Calculated properties

Within r²SCAN on HSE06 geometries, a defect pair of Ca replacing Al and Mg replacing Al (CaAl–MgAl) in wurtzite AlN (charge -1, spin 1/2, about Cs symmetry, nucleus: Mg with 4 N at 2.00 to 2.08 Å, part of the defect, 2.08 Å from the atom with the most spin) is found to have a ²⁵Mg nuclear quadrupole coupling constant of 11.1 MHz and a local spin population from Voronoi analysis of -0.001 electrons.
Within r²SCAN+rVV10, an uncharged 180° domain wall in an SnS-type monolayer of Ge2STe (Ge and S above, Ge and Te below) (started on a row with a lower metal, two walls per 6 cells) (remark: not checked against measurements; the wall may be at a saddle, and functionals differ widely) is found to have a domain-wall energy per unit length (negative when stripes are favoured) of 122.32 meV/Å and a polar displacement ratio u_max/u_0 (peak between walls over uniform layer) of 0.96.
Within ωB97M-V without VV10//ωB97X-D3(BJ), gaseous PH(NEt2)2 (name: bis(diethylamino)phosphine) is found to have a net dipole moment of 1.78 D.
Within LC-ωPBE, an O vacancy near the interface of SiO₂ on the polar faces of Al₀.₂₅Ga₀.₇₅N (5.9 Å into the amorphous SiO2 from interface 1, the metal face, (0001), of Al0.25Ga0.75N against SiO2, total charge 0, reaction: among the atoms of Si-Si + a free H atom, a step that forms Si-H) (remark: one path at one site in one model; a more direct path may be much lower; a doubtful saddle; no saddle lies above both ends; not checked against measurements) is found to have a reverse energy barrier of 3.35 eV.
a single Sn adatom at a densely packed step edge of Au(100) was studied in transition-state theory on r²SCAN+rVV10 (remark: this method missed its lab check on barriers), where its intralayer hop rate per path on the terrace, 25 °C equals 0.53 s⁻¹, its intralayer hop rate per path on the terrace, 100 °C equals 180 s⁻¹, its intralayer hop rate per path on the terrace, 250 °C equals 140000 s⁻¹ and its intralayer hop rate per path on the terrace, 400 °C equals 5.6e+06 s⁻¹.
Within HSE, the C interstitial (Cᵢ) in Bi₃SbTe₆ in R3̄m, rhombohedral (atomically ordered alloy) is found to have a minimum C–Sb interatomic distance in charge state +4 of 2.19 Å, a minimum C–Te interatomic distance in charge state +1 of 2.07 Å and a minimum C–Te interatomic distance in charge state -2 of 2.10 Å.
Within r²SCAN, Cd diffusing interstitially in titanium silicide (TiSi₂) in Fddd, orthorhombic (a is the shortest and c the longest lattice vector) (remark: not checked against measurements) is found to have a migration barrier E_m (∥ [100]) of 0.93 eV, a migration barrier in all three dimensions of 1.11 eV and a highest saddle-point energy along the Cd diffusion path relative to bulk Cd of 5.30 eV.
Within PBE0-D3(BJ)/SMD//B3LYP-D4, the wet-chemical oxidation by aqueous ClO⁻ of the Si-Si bond of SiF₂-Si on a Si(100)-like edge of a 10-atom Si cage cluster passivated with H (3 additional explicit water molecules, 1 M etchant, single-step oxidation) (remark: this method missed its lab check; in ωB97M-V/SMD it lies below a neighboring minimum, so is no barrier from that side) is found to have a Gibbs energy of the transition state relative to the separated reactants (2 Si-O bonds form, Si-Si breaks and O-Cl breaks, 25 °C) of 44.5 kJ/mol.
Within r²SCAN ΔSCF on r²SCAN+rVV10 geometries, a C atom (bonded to 3 H and C; 2.6 Å above the adsorbate-free surface's top heavy atom) of intact adsorbed Zr(NEtMe)4 on a-Al₂O₃ (7.2 OH/nm²) (surface concentration Γ = 0.45 nm⁻²) (remark: not checked against measurements; one small patch, and a learned potential made the glass; the surface is metastable, as it has a lower form; at best metastable, as a reacted form is lower; a bond of the surface opens) is found to have a C 1s CLS referenced to C bonded to 3 H and C in the free Zr(NEtMe)4 molecule of -0.39 eV, an initial-state part of the C 1s shift (relative to C bonded to 3 H and C in gaseous Zr(NEtMe)4) of 0.19 eV and a final-state (screening) part of the C 1s shift (relative to C bonded to 3 H and C in gaseous Zr(NEtMe)4) of -0.58 eV.
An O atom (bonded to 3 In at 2.01 to 2.14 Å) (the lower in coupling of 2 such) in non-crystalline In-Ga oxide of metal composition In:Ga = 3:1 (undefected host, quenched structure no. 7) was studied in r²SCAN (remark: such values missed their lab check; a learned potential made the glass), where its ¹⁷O NMR quadrupolar coupling parameter C_Q equals 4.18 MHz and its EFG tensor asymmetry equals 0.67.
the reaction CoCp(CO)2* → Co(CO)2* + (Cp)* on Si-terminated CoSi2(111) precovered with 8.1 H per nm² (1.49 nm² of surface per periodic cell) was studied in harmonic transition-state theory on r²SCAN+rVV10//rev-vdW-DF2 (remark: the same calculation in rev-vdW-DF2 missed its lab check on clean surfaces' barriers; the layer has a lower arrangement that the search missed; DFT didn't follow the whole path; may be too fast, as any rise to the separated fragments isn't counted), where its decadic logarithm of the forward rate coefficient in s⁻¹ at 200 °C equals 4.7, its decadic logarithm of the forward rate coefficient in s⁻¹ at 300 °C equals 6.1, its decadic logarithm of the forward rate coefficient in s⁻¹ at 400 °C equals 7.2 and its log10 of the reactive sticking coefficient at 300 °C, neglecting site blocking by the layer equals -1.3.
the decomposition of chemisorbed or physisorbed AlH(CH₃)Cl to surface-bound Al(CH₃)Cl and H on Al/Ru-terminated RuAl(110) was studied in r²SCAN+rVV10//rev-vdW-DF2 (remark: the same calculation in rev-vdW-DF2 missed its lab check; the slab's lower magnetic state isn't used), where its transition-state energy relative to the adsorbed reactant equals 0.04 eV and its E_TS − E(gas-phase reactant) equals -3.24 eV.
Within RPBE on r²SCAN geometries, Ca migration by the vacancy mechanism in RuSi in Pm-3m (on Si's site, paired with a vacancy of Si, rich limits set by the pure elements or spontaneous vacancies, ignoring other compounds) (remark: the same calculation in r2SCAN missed its lab check; may not be converged with the cell's size; diffusion in real samples may be far faster) is found to have an activation energy of diffusion with equilibrium vacancies, Ru-rich of 2.32 eV and an activation energy of diffusion with equilibrium vacancies, Si-rich of 2.79 eV.
Within HSE, Mg on Si's site next to interstitial O in 4H-SiC in P63mc (4H polytype, charge -1, spin 1/2, on the quasi-cubic site of Si, about Cs symmetry, nucleus: Si with 4 C at 1.85 to 1.89 Å, 4.46 Å from the atom with the most spin, mean of 2 alike) (remark: the isotropic part lacks core polarization) is found to have a smallest-magnitude principal value of the ²⁹Si hyperfine tensor of -9.46 MHz, a median-magnitude eigenvalue of A(²⁹Si) of -9.59 MHz and a largest-magnitude principal value of the ²⁹Si hyperfine tensor of -13.9 MHz.
Within r²SCAN on r²SCAN+rVV10 geometries, a surface Hf atom (bonded to 5 O, F and H; 3.4 Å below the adsorbate-free surface's top heavy atom) beside intact adsorbed SiHMe3 on a-HfO₂ with F coverage of 6.7 nm⁻² (surface concentration Γ = 0.84 nm⁻²) (remark: one small patch, and a learned potential made the glass; the surface is metastable, as it has a lower form) is found to have a ground-state Bader charge of Hf of 2.62 e and a Hf Bader charge (core-hole state, incl. hole charge) of 2.75 e.
Within rev-vdW-DF2, the adsorbed Ta(CH₃)₂(NH)Cl₂ species on the N-terminated (101̄1) facet of ε-phase TaN (remark: this method missed its lab check; some starts fell apart, so it may be short-lived) is found to have an E_f [Ta(s)/CH₄(g)/HCl(g)/NH₃(g)/H₂(g) references] of -4.53 eV.
A C atom (in CH3; bonded to 3 H, and to Zn of the surface; one of 2 alike) of the adsorbed product of the step AlMe2* → AlMe* + Me* (earlier: AlMe3 monomer dissociates at its bond to Me) on clean wurtzite ZnO(101̄0) (surface concentration Γ = 0.75 nm⁻²) was studied in r²SCAN ΔSCF on r²SCAN+rVV10 geometries (remark: its lab check passed, but had no case like this; the product may have lower forms), where its binding energy E_b of the carbon 1s level with respect to the vacuum level of the surface without adsorbates (calibrated to one measured line) equals 287.71 eV.
Within r²SCAN molecular dynamics, the recoil ejection of O from the surface of fluorinated bixbyite In₂O₃(111) bearing 3.4 F per nm² in bridging sites (PKA: O with 4 O–In bonds to the surface, depth from topmost atom: 1.83 Å, direction: outward normal, cell: 1.78 nm², temperature: 0 K) (remark: not checked against measurements; from the kinematics of one elastic head-on hit from behind, so not a sputtering threshold) is found to have a minimum incident He ion energy to reach the recoil threshold of 12.4 eV, a minimum incident Ne ion energy to reach the recoil threshold of 8.07 eV, a minimum incident Ar ion energy to reach the recoil threshold of 9.75 eV, a minimum incident Kr ion energy to reach the recoil threshold of 14.8 eV, a minimum incident Xe ion energy to reach the recoil threshold of 20.6 eV and an electron beam energy at the knock-on threshold of 55.1 keV.
The band of the O-H stretch of hydrogen-bonded OH bonded to two Zn (one mode per cell) at the reacting site before the step O-H* + O-AlMe2* → (O)2AlMe* + CH4 (earlier: AlMe3 monomer binds at O-H and loses Me as CH4) on amorphous InGaZnO4 with 6.9 OH per nm² (1.2 nm² cell) was studied in rev-vdW-DF2 (remark: not checked against measurements; one small patch, and a learned potential made the glass), where its I_IR per cell (E ⊥ surface) equals 21 km/mol.
Within harmonic transition-state theory on rev-vdW-DF2, CH₃CH(CH₃)OH* → CH₃CH(CH₂)OH* + H* on Ir(111) precovered with 2.9 CH₂CHCH₂/nm² (1.03 nm² of surface per periodic cell) (remark: this method missed its lab check on clean surfaces' barriers; the layer rearranges into a higher form than its reference, and a lower one may exist; any barrier to entering the layer is left out; may be too fast, as any rise to the separated fragments isn't counted) is found to have a log10 of the reactive sticking coefficient at 300 °C, neglecting site blocking by the layer of -6.5.
Ni replacing Ga (NiGa) in wurtzite GaN in P6₃mc, hexagonal (charge state -1, 2 unpaired electrons, free-carrier scattering neglected, directionally averaged) was studied in r²SCAN + T-matrix and Boltzmann transport (remark: this method missed its lab check on dopants that give free carriers; the defect's scattering is probably a little low; leaves out scattering by the defect's spin or reorientation), where its lattice thermal conductivity (LTC) with 1 × 10^17 defects/cm^3 at T = 300 K equals 240 W/mK, its lattice component of the thermal conductivity at 300 K with 1 × 10¹⁸ defects per cm³ equals 237 W/mK, its phonon thermal conductivity at 300 K and a defect density of 1 × 10¹⁹ cm⁻³ equals 216 W/mK, its phononic thermal conductivity at 300 K with 1 × 10²⁰ defects per cubic centimeter equals 132 W/mK and its κ_ph (T = 300 K, n_def = 1 × 10²¹ cm⁻³) equals 46.1 W/mK.
aqueous [Ba(NO3)(OH)(H2O)7] (roughly tricapped trigonal prismatic, singlet, ligand bound by 1 O; ligand, in any protonation state: nitrate) was studied in B3LYP-D4/C-PCM with no outer waters, where its highest harmonic vibrational frequency equals 3844 cm-1.
A freestanding 1.48-nm-diameter nanowire oriented along the [100] direction of hafnium silicide (HfSi₂) in Cmcm, orthorhombic (Hf₁₃Si₂₆ per period, 39 atoms in total) was studied in r²SCAN (remark: this method missed its lab check on elements' work functions; partly reconstructed from the ideal cut), where its work function Φ equals 4.08 eV.
An In atom (bonded to 6 O; 3.89 Å from the defect) at an O vacancy holding two H (charge 0; as two H on metals; the missing O was bonded to 2 In and 2 Zn; nearest metals Zn at 2.1 Å, In at 2.3 Å, In at 2.5 Å, In at 3.0 Å and Zn at 3.3 Å) in non-crystalline In-Zn oxide of metal composition In:Zn = 2:1 was studied in HSE06 on r²SCAN geometries (remark: such values missed their lab check, which had only other elements; a learned potential made the glass; includes a lasting rearrangement of the glass), where its ¹¹⁵In quadrupolar coupling constant C_Q equals -78 MHz.
The reaction GeH3SiH3(g) → GeH2SiH3* + H* (dissociative adsorption) at neighbouring atoms of two dimers in one row (bare Ge and bare Ge) on bare germanium (001) wafer surface, 2×1 reconstructed (cell cross-section 2.56 nm² parallel to the surface) was studied in transition-state theory on HSE06-D3(BJ)//r²SCAN+rVV10 (remark: r2SCAN+rVV10 missed its lab check on barriers), where its log10 of the number of barrier crossings per second per free site from the gas at 1 Torr, 300 °C equals 1.7, its log10 of the number of barrier crossings per second per free site from the gas at 1 Torr, 400 °C equals 1.6, its log10 of the number of barrier crossings per second per free site from the gas at 1 Torr, 500 °C equals 1.5, its log10(k/s⁻¹) from the adsorbed state at 300 °C equals 6.5, its log10(k/s⁻¹) from the adsorbed state at 400 °C equals 7.3 and its log10(k/s⁻¹) from the adsorbed state at 500 °C equals 7.9.
Within G0W0@ωB97X-D3(BJ)//ωB97X-D3(BJ), gaseous GaH(OtBu) (name: (tert-butoxo)hydridogallium) (remark: not checked against measurements) is found to have a binding energy of occupied level 1 counted down from the HOMO, degenerate levels counted once of 7.9 eV, a binding energy of occupied level 2 counted down from the HOMO, degenerate levels counted once of 10.1 eV, a binding energy of occupied level 3 counted down from the HOMO, degenerate levels counted once of 10.3 eV, a binding energy of occupied level 4 counted down from the HOMO, degenerate levels counted once of 10.8 eV, a binding energy of occupied level 5 counted down from the HOMO, degenerate levels counted once of 12.0 eV and a binding energy of occupied level 6 counted down from the HOMO, degenerate levels counted once of 12.5 eV.
Within r²SCAN, an O atom (bonded to 4 Zn; 3.10 Å from the defect) at an O vacancy holding one H (charge -1; as H on metal; the missing O was bonded to 2 Ga and 1 Zn; nearest metals Ga at 1.7 Å, Zn at 1.9 Å, Ga at 2.5 Å, Zn at 3.2 Å and Ga at 3.3 Å) in amorphous indium gallium zinc oxide with an atomic ratio of In:Ga:Zn = 1:3:6 (remark: not checked against measurements; a learned potential made the glass; it may ionize in a larger cell; metals trap two of the electrons, and in HSE06 such forms are almost never as stable as charge +1; without the cell's charged background, about 0.2 eV higher per unit of positive charge; with the core hole its sign may differ) is found to have an O 1s binding energy shift without final-state effects, relative to the O average in the defect-free film of 0.12 eV and an initial-state O 1s core-level shift (CLS) from the same atom's binding energy in the pristine structure of -0.05 eV.
Within PBEsol on HSE06 geometries, Nb replacing Zr (NbZr) in m-ZrO₂ (charge -1, spin 1, about C1 symmetry, nucleus: Zr with 7 O at 2.07 to 2.26 Å, 3.43 Å from the atom with the most spin) (remark: hardly checked against measurements for such a metal; the isotropic part lacks core polarization) is found to have a b(⁹¹Zr) (axial hf coupling, A∥ = a + 2b) of 0.21 MHz.
Cp adsorbed on Mo/Si-terminated tetragonal MoSi2(110) was studied in rev-vdW-DF2, where its Bader net charge Q_ads equals -1.42 e, its work-function difference between the surface with and without the adsorbate, one adsorbate per 1.25 nm² equals -0.46 eV and its highest harmonic vibrational frequency of the adsorbate equals 3121 cm-1.
the reaction Cu(iPr-amd)* → Cu* + iPr-amd* on Al-terminated θ-CuAl2(001) precovered with 5.5 C2H5 per nm² (1.83 nm² cell, iPr-amd: N,N'-diisopropylacetamidinate) was studied in rev-vdW-DF2 (remark: this method missed its lab check on clean surfaces' barriers; the surface itself rearranges; the layer rearranges into a higher form than its reference, and a lower one may exist; an adsorbed state may be short-lived), where its transition-state energy relative to the adsorbed reactant equals 1.19 eV.
Within r²SCAN ΔSCF, an O atom (neighbours Ga at 1.85 Å (which has 4 O), Ga at 1.88 Å (5 O), In at 2.00 Å (5 O); 2.44 Å from the defect) at interstitial H (charge -1; as H on metal; nearest metals Ga at 1.8 Å, In at 2.1 Å, In at 2.3 Å, In at 3.0 Å and Ga at 3.3 Å) in non-crystalline In-Ga oxide of metal composition In:Ga = 1:1 (remark: not checked against measurements; a learned potential made the glass; usually not the lowest form at this charge; without the cell's charged background, about 0.2 eV higher per unit of positive charge) is found to have an O 1s core-level shift (CLS) from the mean O binding energy in the pristine film of -0.53 eV.
hydrolytic cleavage of the silicon–carbon bond of the low-k organosilicate model compound Si(OH)₃-CH₃ by H₃O⁺ in aqueous acid (dissociative route in 1 M etchant with 4 extra explicit solvent waters) was studied in PBE0-D3(BJ)/SMD//B3LYP-D4 (remark: this method missed its lab check; a structure keeps a stray imaginary mode; probably too high, as the hydronium must stay beside the bond), where its Gibbs energy of the first transition state relative to the separated reactants (Si-C breaks and H transfer, 25 °C) equals 159.9 kJ/mol.